DFT results

AgMo6S8 (R-3), r2SCAN structure | r2SCAN + spin-orbit coupling + Boltzmann transport with a constant mean free path (remark: the same calculation in r2SCAN missed its lab check) | apparent carrier density from the size of the mean Hall coefficient at 295 K 8.09 ×10²² cm⁻³ | Hall mobility at 295 K per nm of mean free path 0.213 cm²/(V s)
an isolated pair of neutral Si and K atoms, lowest electronic state found, the interaction energy over the bare nuclei's repulsion | scalar-relativistic r2SCAN (remark: not checked against measurements) | screening function (0.15 Å apart) 0.374 | screening function (0.2 Å apart) 0.286 | screening function (0.25 Å apart) 0.226 | screening function (0.3 Å apart) 0.185 | screening function (0.35 Å apart) 0.156 | screening function (0.4 Å apart) 0.127
aqueous conversion of [Zr(C3H4O3)(OH)2(H2O)3] (distorted pentagonal bipyramidal, singlet, ligand bound by 1 alcohol O and 1 carboxyl O) to [Zr(C3H4O3)(OH)2(H2O)2] (octahedral, singlet, ligand bound by 1 alcohol O and 1 carboxyl O), balanced by liquid water; ligand, in any protonation state: L-lactate | LC-ωPBE-D3(BJ)/SMD//B3LYP-D4 with no outer waters (remark: not checked against measurements) | standard Gibbs energy change at 25 °C -15.6 kJ/mol
first transition state in the aqueous oxidation of the Si-Si bond of SiH2(OH)-SiH(SiH3)2 (a cluster model of silicon) by HO2⁻, 3 further explicit waters, etchant at 1 mol/L, multistep oxidation; at this point: Si-O forms | ωB97M-V/SMD//B3LYP-D4 | Si-Si Wiberg bond order (bond to the leaving group) 0.92 | intrinsic atomic orbital charge on the central Si 0.91 e | intrinsic atomic orbital charge on the leaving Si -0.04 e | Si-O Wiberg bond order (forming bond) 0.18
Ru(0001) (bare) vs. β-Si3N4(0001) (OH: 6.0 nm⁻², NH: 6.0 nm⁻²), initial uptake of RuO4 with no inhibitor, under 10 Pa of precursor | transition-state theory on rev-vdW-DF2//r2SCAN+rVV10 (no better than guessing on published processes) (remark: this method missed its lab check on sticking probabilities; first steps on ideal surfaces, not a film's selectivity; the limits are for a further step that takes 1 s or no time; the slab has a lower form; this approach missed its lab check on selectivity; uptake on Ru(0001) may be too high) | lower limit of log10 of the uptake rate on Ru(0001) over that on hydroxylated Si3N4 (150 °C) 13.4 | lower limit of log10 of the uptake rate on Ru(0001) over that on hydroxylated Si3N4 (250 °C) 11.5 | lower limit of log10 of the uptake rate on Ru(0001) over that on hydroxylated Si3N4 (350 °C) 10.1 | upper limit of log10 of the uptake rate on Ru(0001) over that on hydroxylated Si3N4 (150 °C) 25.0 | upper limit of log10 of the uptake rate on Ru(0001) over that on hydroxylated Si3N4 (250 °C) 23.4 | upper limit of log10 of the uptake rate on Ru(0001) over that on hydroxylated Si3N4 (350 °C) 22.2
fluorine interstitial (F_i) in a-In-Ga-Zn-O with In:Ga:Zn = 1:2:1, at a site where it rests at charge -1 as a fluoride ion, with F bonded to Ga at 1.97 Å, Zn at 2.11 Å, In at 2.45 Å, Fermi level at the conduction band minimum, against ½F2 | r²SCAN (remark: a learned potential made the glass; not checked against measurements; one site in one model) | formation energy (charge -1) -2.97 eV
2×1-reconstructed Si(100) with each dimer atom terminated by one H, reaction Si-H* + SiCl4 → Si-SiCl3* + HCl (ligand exchange on a hydrogen-ended surface), slab model with a 1.18 nm² lateral cell | RPBE//r2SCAN+rVV10 (remark: not checked against measurements) | adsorption energy before reaction (negative if bound) 0.28 eV | reaction energy (from the separated reactants to the separated products) 0.82 eV | reaction energy (from the separated reactants to the adsorbed products, before desorption) 0.87 eV | desorption energy of the gaseous product -0.05 eV
gas-phase electron-impact dissociative ionization Ta(OH)3 + e⁻ → OH⁺ + Ta(OH)2 + 2e⁻ | r2SCAN-D4//ωB97X-D3(BJ) (remark: not checked against measurements; a ground state's spin is unsure) | thermochemical threshold energy at 0 K 18.13 eV
Ru in place of one N atom 2.4 Å below the N-terminated ε-TaN(10-11) surface, relaxed Ru position: off-site | BEEF-vdW on rescaled rev-vdW-DF2 geometries (remark: the same calculation in rev-vdW-DF2 missed its lab check on pure metals; metastable, as a structure with a displaced host atom lies over 1 eV lower) | substitution energy (Ru taken from solid Ru, N returned to gaseous NH3 minus 3/2 H2) 6.04 eV | segregation energy (from the like site 4.8 Å deep, negative if this site is favored) -0.52 eV
Ti substituting for Si at the (101) twin boundary in C54 TiSi2, 1.24 solute atoms per nm², with a the shortest axis and c the longest | r²SCAN | shortest Ti-Si distance 2.53 Å | shortest Ti-Ti distance 2.68 Å | Bader charge of the Ti solute 0.97 e | expansion normal to the boundary, relative to the clean one 0.06 Å
interstitial hydrogen near the interface between amorphous HfO2 and monolayer WS2, 0.4 Å into the monolayer WS2 from interface 2, bonded to 1 O at charge +1, bonded to 1 Hf at charge -1 | TASK (remark: one site in one model; the same calculation in HSE06 missed its lab check) | effective correlation energy U (charge 0) -3.23 eV
m-ZrO2 (space group P21/c) with substitutional La at 3.12% and Al at 3.12% of cation sites plus charge-compensating vacancies at 1.56% of O sites, zero external stress, random alloy modelled by one Zr30LaAlO63 SQS | r2SCAN+rVV10 (remark: not checked against measurements) | energy relative to the polar Pca21 phase -18.1 meV per formula unit
a-SiO2, one HCl molecule, at the migration bottleneck of one glass model, inside a ring with 9 Si and 9 O members, centred 2.51 Å from the nearest atom before gas insertion, tightest contact 1.70 Å from guest H to host O | r2SCAN on r2SCAN+rVV10 geometries (remark: not checked against measurements; a learned potential made the glass) | barrier to permeation (highest point of the easiest path through the glass, relative to the free gas) 0.36 eV | barrier to diffusion (highest point of the easiest path through the glass, relative to the lowest site) 0.56 eV
SiH3(NEt2) adsorbed on bare Cu(111), molecular adsorption, coverage 1.14 nm⁻² | r2SCAN+rVV10 | shortest bond from adsorbate Si to surface Cu 2.32 Å | shortest bond from adsorbate N to surface Cu 2.22 Å | shortest bond from adsorbate H to surface Cu 1.62 Å | largest change in Si-H bond length on adsorption 0.185 Å | largest change in Si-N bond length on adsorption 0.074 Å | largest change in C-N bond length on adsorption 0.026 Å
pristine (010) facet of Pnma NiSi (smallest lattice constant b), O atom (in OH; bonded to H, and to Si of the surface; donating an H bond to O) of reacted H2O2 (split into 2 × OH (on Si)), adsorbed at an areal density of 0.89/nm² | PBEsol ΔSCF on r2SCAN+rVV10 geometries (remark: its lab check passed, but had no case like this; the thin slab distorts; the surface is metastable, as it has a lower form; other products may be lower) | core-level O 1s binding energy (from the Fermi level, calibrated to one measured line) 531.21 eV
cubic gallium monophosphide (F-43m), interstitial hydrogen at an intrinsic stacking fault on the (111) plane, net charge +1, measured from its minimum-energy bulk position on whichever side of the polar fault is lower in energy | r2SCAN (VASP) (remark: not checked against measurements; uncertain by about 0.005 eV from the potential step across the fault) | site energy (3.2 Å from the fault's middle towards the anion face, beside 1 P) -0.009 eV | site energy (4.6 Å from the fault's middle towards the anion face, beside 1 P) 0.009 eV | site energy (4.8 Å from the fault's middle towards the cation face, beside 1 P) -0.023 eV | site energy (9.4 Å from the fault's middle towards the cation face, beside 1 P) 0.009 eV | site energy (11.7 Å from the fault's middle towards the cation face, beside 1 P) 0.461 eV | site energy (12.6 Å from the fault's middle towards the cation face, beside 1 P) 0.010 eV